{"formula": "Mg₂Sc₃Cu(110) surface", "sg": "P4/mmm", "case": "6.9-Å-thick slab", "xc": "r²SCAN", "surface formation energy [J m-2]": 1.2}